When single-layer α-In2Se3-structured Ga2S2Se with atomic planes S/Ga/S/Ga/Se from the bottom up (polar structure (tetrahedral metal below), homogeneous reversal with the lattice fixed, starting from tetrahedral metal below and octahedral above, s is the all-atom path length) is calculated with r2SCAN+rVV10 (remark: not checked against measurements), the electrostatic potential step at s = 2.36 Å (vacuum above minus below) is 0.43 V, the electrostatic potential step at s = 2.75 Å (vacuum above minus below) is 0.73 V, the electrostatic potential step at s = 3.06 Å (vacuum above minus below) is 1.01 V, the electrostatic potential step at s = 3.33 Å (vacuum above minus below) is 1.25 V, the electrostatic potential step at s = 3.65 Å (vacuum above minus below) is 1.50 V and the electrostatic potential step at s = 3.96 Å (vacuum above minus below) is 1.66 V.